First-principles data

Formula & Space group & Functional & Formation energy [eV/atom] \\
\hline
Hf$_5$Ti$_2$N$_8$ & Cmmm & r²SCAN & -1.87 \\
Mg$_7$Nb$_{18}$O$_{36}$ & Pm & r²SCAN & -2.68 \\
KNaMgSnSe$_4$ & C2/c & r²SCAN+rVV10 & -1.08 \\
AlGeO$_{6}$Ta & No. 60 & r²SCAN & -2.73 \\
Pt2PbSn & P-6m2 & r²SCAN & -0.44 \\
Sr$_5$Ge$_2$Te$_2$ & Cmce & r²SCANh & -1.33 \\
BaSc6Se9 & P-31m & r²SCAN & -2.00 \\
Cd$_5$(SH)$_2$S$_3$BrCl & Cm & HSE06+D3 & -0.69 \\